First-principles data

an isolated pair of neutral Ne and W atoms (lowest electronic state found, classical scattering by the repulsive part of the potential, Ne striking W at rest, by laboratory energy) was studied in scalar-relativistic r2SCAN (remark: not checked against measurements), where its nuclear stopping cross-section ε_n at an incident energy of 111 eV equals 65.3 eV Å², its nuclear stopping cross-section ε_n at an incident energy of 333 eV equals 116 eV Å², its nuclear stopping cross-section ε_n at an incident energy of 1110 eV equals 204 eV Å² and its nuclear stopping cross-section ε_n at an incident energy of 3329 eV equals 305 eV Å². a free pair of neutral platinum and lead atoms (classical trajectories on the repulsive branch of the lowest potential curve found, Pb impinging on stationary Pt, laboratory impact energy) was studied in scalar-relativistic r2SCAN (remark: not checked against measurements), where its nuclear stopping cross-section ε_n at an incident energy of 206 eV equals 628 eV Å², its nuclear stopping cross-section ε_n at an incident energy of 619 eV equals 1260 eV Å², its nuclear stopping cross-section ε_n at an incident energy of 2062 eV equals 2480 eV Å² and its nuclear stopping cross-section ε_n at an incident energy of 6186 eV equals 4310 eV Å². a free pair of neutral selenium and cadmium atoms (classical trajectories on the repulsive branch of the lowest potential curve found, Cd impinging on stationary Se, laboratory impact energy) was studied in scalar-relativistic r2SCAN (remark: not checked against measurements), where its nuclear stopping cross-section ε_n at an incident energy of 242 eV equals 536 eV Å², its nuclear stopping cross-section ε_n at an incident energy of 727 eV equals 1040 eV Å², its nuclear stopping cross-section ε_n at an incident energy of 2423 eV equals 1960 eV Å² and its nuclear stopping cross-section ε_n at an incident energy of 7270 eV equals 3060 eV Å². a free pair of neutral carbon and strontium atoms (classical trajectories on the repulsive branch of the lowest potential curve found, Sr impinging on stationary C, laboratory impact energy) was studied in scalar-relativistic r2SCAN (remark: not checked against measurements), where its nuclear stopping cross-section ε_n at an incident energy of 829 eV equals 443 eV Å², its nuclear stopping cross-section ε_n at an incident energy of 2488 eV equals 764 eV Å², its nuclear stopping cross-section ε_n at an incident energy of 8295 eV equals 1150 eV Å² and its nuclear stopping cross-section ε_n at an incident energy of 24885 eV equals 1480 eV Å².